First-principles data

With PBEsol ΔSCF on r2SCAN+rVV10 geometries, we obtain for a surface Hf atom (bonded to 4 O and 2 F, and to F of the adsorbate; 1.5 Å below the adsorbate-free surface's top heavy atom) beside reacted NF3 (split into NO (with O from the slab, with no bond to the surface) and 3 × F (on Hf)) on (001) facet of monoclinic-phase HfO2, fluorinated to 7.6 bridging F per nm² (coverage = 0.95/nm2) (remark: its lab check passed, but had no case like this; one of several forms of this termination; the surface is metastable, as it has a lower form; other products may be lower; less sure for a transition metal in a compound) a Hf 4f7/2 core-level shift with respect to the substrate line of 0.95 eV.
With DD-PBE0 on HSE06 geometries, we obtain for a defect pair of a boron antisite on the nitrogen site and aluminum on the boron site (B_N–Al_B) in h-BN (at the measured lattice, charge -1, spin 1/2, about Cs symmetry, nucleus: N with 3 B at 1.42 to 1.53 Å, 2.62 Å from the atom with the most spin, mean of 2 alike) a ¹⁴N isotropic hyperfine coupling constant of 6.60 MHz, a ¹⁴N anisotropic hyperfine constant b (A∥ = a + 2b) of 1.36 MHz, a C_Q(¹⁴N) of -0.81 MHz and a local spin population from Voronoi analysis of 0.024 electrons.
Calculations on the metal atom (of those within 4 Å) whose 1s level changes most at interstitial H (charge +1) in amorphous InGaZnO_x (In/Ga/Zn molar ratio 1/3/6) with HSE06 on r2SCAN geometries (remark: such values missed their lab check; a learned potential made the glass; some sites include a lasting rearrangement of the glass) yield a ⁷¹Ga nuclear quadrupole coupling constant C_Q (mean absolute value, 6 sites with Ga in that position) of 17.5 MHz, a minimum magnitude of C_Q(⁷¹Ga) over 6 such Ga sites of 10.0 MHz, a maximum absolute ⁷¹Ga quadrupolar coupling constant C_Q among 6 sites where that atom is Ga of 30.8 MHz and a std. dev. (1σ) of abs(C_Q) for ⁷¹Ga over 6 sites where the atom is Ga of 7.6 MHz.
Calculations on the aqueous conversion of [Fe(C3H4N2)2(OH)(H2O)3]²⁺ (octahedral, sextet, ligand bound by 2 ring N, protonated at ring N ×2) to [Fe(C3H4N2)2(OH)(H2O)2]²⁺ (trigonal bipyramidal, sextet, ligand bound by 2 ring N, protonated at ring N ×2) (balanced by liquid water; ligand, in any protonation state: pyrazole) with r2SCAN-D4/SMD//B3LYP-D4 with no outer waters (remark: not checked against measurements) yield a standard Gibbs free energy change at 25 °C of 22.4 kJ mol⁻¹.
Calculations on interstitial C in GaAl3P4 (P-43m) (an ordered alloy, with the pure elements as reservoirs) with r2SCAN with HSE06 band edges (remark: a lower state may be missing; not checked against measurements) yield a ΔH_f (E_F = E_VBM + E_g/2) of 4.32 eV and a lowest-formation-energy charge state at midgap of 0.00 e.
With harmonic transition-state theory on RPBE//rev-vdW-DF2, we obtain for the reaction MoO2(CH3)I* → MoO2I* + CH3* on Mo(111) a 200 °C forward rate constant, log10(k/s⁻¹) of 13.0, a 300 °C forward rate constant, log10(k/s⁻¹) of 13.1 and a 400 °C forward rate constant, log10(k/s⁻¹) of 13.1.
Calculations on an adlayer of acac on Al/Cu-terminated θ-CuAl2(101) (1.88 nm² cell, acac: acetylacetonate) with r2SCAN+rVV10//rev-vdW-DF2 (remark: not checked against measurements; the surface itself rearranges) yield a mean formation energy per adsorbate at 4.3 per nm², referenced to CH4(g), H2O(g) and H2(g) of 4.73 eV.
With PBEsol on r2SCAN+rVV10 geometries, we obtain for a wurtzite Al0.67Sc0.33N(0001) capacitor with Ru(0001) electrodes under short-circuit boundary conditions (8 cation planes thick, ordered alloy with zigzag chains of the rarer cation, hcp Ru strained to fit the film, abrupt single-domain model, with 2/3 N added for each outermost cation at its top interface, polarized away from the top interface) (remark: the same calculation in HSE06 missed its lab check) an electron barrier Φ_e at the interface with negative bound polarization charge of 2.03 eV, an electron Schottky barrier height with polarization pointing toward the interface of 1.32 eV, a hole barrier height for polarization directed away from the interface of 0.61 eV and a Schottky barrier for holes Φ_Bp (P toward the contact) of 1.32 eV.